At the rev-vdW-DF2 level, monoclinic ordered MoSe0.75Te1.25 [No. 6] (-3% (001) biaxial strain, out-of-plane dimension fixed) shows a nearest-neighbor distance averaged over all atoms of 2.604 Å, a distance from molybdenum to the closest atom in its first coordination shell of 2.526 Å and a largest Mo–ligand distance in the first coordination shell of 2.714 Å.
According to DFT-PBE, a 2D sheet of GaS (isotropic in-plane strain of +2.4%) has a nearest-neighbor distance averaged over all atoms of 2.399 Å, a vertical distance between the top and bottom atoms of 4.564 Å, a distance from gallium to the closest atom in its first coordination shell of 2.399 Å and a largest Ga–ligand distance in the first coordination shell of 2.473 Å.
According to DFT-PBEsol, cubic GaIn2Tb [No. 225] (in the unit cell of TbAg2Ga) has a nearest-neighbor distance averaged over all atoms of 2.918 Å and an average nearest-neighbor distance at the 8-coordinate In site of 2.918 Å.
According to DFT (r2SCAN), YAlBN3 [P3m1] (on the lattice of InAlBN3) has a nearest-neighbor distance averaged over all atoms of 1.755 Å and an average nearest-neighbor distance at the 4-coordinate Y site of 2.121 Å.
According to DFT-PBE, Pt2NCl [P42] (on the lattice of Pd2NCl) has a nearest-neighbor distance averaged over all atoms of 1.994 Å and a Pt-site bond distance averaged over the first neighbor shell of 1.895 Å.
At the DFT (r2SCAN) level, zircon-type YPO4 ([100], [001] shear strain component = +6.75%) shows a nearest-neighbor distance averaged over all atoms of 1.659 Å, a distance from phosphorus to the closest atom in its first coordination shell of 1.536 Å and a largest P–ligand distance in the first coordination shell of 1.545 Å.
At the DFT-PBEsol level, orthorhombic PbGeSi [No. 74] (in the unit cell of SnGeSi) shows a nearest-neighbor distance averaged over all atoms of 2.467 Å and an average nearest-neighbor distance at the 4-coordinate Pb site of 2.729 Å.
According to DFT-PBE, hexagonal Ni3Pd3Na2Ge4 [No. 191] (+1% [0001] uniaxial strain, lateral dimensions fixed) has a nearest-neighbor distance averaged over all atoms of 2.579 Å, a distance from germanium to the closest atom in its first coordination shell of 2.402 Å and a largest Ge–ligand distance in the first coordination shell of 2.573 Å.
At the DFT-PBEsol level, orthorhombic CuZn4Ca [No. 65] (+1.5% (001) biaxial strain, out-of-plane dimension fixed) shows a nearest-neighbor distance averaged over all atoms of 2.633 Å, a distance from calcium to the closest atom in its first coordination shell of 3.035 Å and a largest Ca–ligand distance in the first coordination shell of 3.380 Å.
According to DFT-PBEsol, InAl3N4 [Cm] (+1% uniaxial strain along [001], other dimensions held) has a nearest-neighbor distance averaged over all atoms of 1.926 Å, a distance from nitrogen to the closest atom in its first coordination shell of 1.866 Å and a largest N–ligand distance in the first coordination shell of 2.126 Å.
At the DFT-PBEsol level, rhombohedral Ni4CoSi10 [No. 166] (+2% [0001] uniaxial strain, lateral dimensions fixed) shows a nearest-neighbor distance averaged over all atoms of 2.320 Å, a distance from silicon to the closest atom in its first coordination shell of 2.291 Å and a largest Si–ligand distance in the first coordination shell of 2.677 Å.
At the DFT (r2SCAN) level, MAX-phase GaMo2C (+2.4% (0001) biaxial strain, out-of-plane dimension fixed) shows a nearest-neighbor distance averaged over all atoms of 2.302 Å, a distance from molybdenum to the closest atom in its first coordination shell of 2.136 Å and a largest Mo–ligand distance in the first coordination shell of 2.136 Å.
At the DFT-PBE level, tetragonal FeCl2 [No. 136] (-2.4% (001) biaxial strain, out-of-plane dimension fixed) (remark: not the ground state) shows a nearest-neighbor distance averaged over all atoms of 2.433 Å, a distance from chlorine to the closest atom in its first coordination shell of 2.433 Å and a largest Cl–ligand distance in the first coordination shell of 2.454 Å.
According to PBE+D3(BJ), TaZrS4 [P-6m2] (on the lattice of TaMoS4) has a nearest-neighbor distance averaged over all atoms of 2.472 Å and an average nearest-neighbor distance at the 6-coordinate Zr site of 2.496 Å.
According to DFT-PBEsol, a 2D sheet of PbSe (isotropic in-plane strain of +2%) has a nearest-neighbor distance averaged over all atoms of 2.769 Å, a vertical distance between the top and bottom atoms of 2.821 Å, a distance from lead to the closest atom in its first coordination shell of 2.769 Å and a largest Pb–ligand distance in the first coordination shell of 3.118 Å.
At the DFT-PBE level, rhombohedral Al2Y2BN5 [No. 160] (in the unit cell of Sc2Al2BN5) shows a nearest-neighbor distance averaged over all atoms of 1.815 Å and an average nearest-neighbor distance at the 4-coordinate Y site of 2.114 Å.